Q: What does SCAN+rVV10 give for anti-ThCr2Si2-type La₂BiO₂?
A: The density of electronic states g(E) within roughly 0.4 eV on either side of the Fermi level is 0.161 states/eV per atom.

Q: What does HSE06+D3(BJ) give for the point defect La_{Ca}[0] in Ca₂LaN₂ in R-3m, no. 166 (supercell size: 35 atoms)?
A: The density of electronic states g(E) within roughly 0.4 eV on either side of the Fermi level is 0.161 states/eV per atom.

Task: estimate the GGA-PBEsol result for SrLa3Al8 in Cm.
Answer: density of electronic states g(E) within roughly 0.4 eV on either side of the Fermi level 0.564 states/eV per atom

Task: estimate the HSE result for the point defect Mg_{Ag} (10-fold site) in LaAg₉Zn₃ in P-1, no. 2 (site fraction 1/18).
Answer: density of electronic states g(E) within roughly 0.4 eV on either side of the Fermi level 0.351 states/eV per atom